DFT results

[SevenNet-0 (machine-learned potential)] Ba1 Ca1 Sb2 Zn1 [Cmc2_1] (remark: without LO-TO splitting): highest zone-center phonon = 156 cm⁻¹